Task: estimate the HSE06 + SOC result for mobile electrons in IrNbSi in No. 62.
Answer: Seebeck coefficient at 900 K and a carrier concentration of 1e+18 cm⁻³ -3 μV K⁻¹, Seebeck coefficient at 900 K and a carrier concentration of 1e+19 cm⁻³ -3 μV K⁻¹, Seebeck coefficient at 900 K and a carrier concentration of 1e+20 cm⁻³ -4 μV K⁻¹ and Seebeck coefficient at 900 K and a carrier concentration of 1e+21 cm⁻³ -10 μV K⁻¹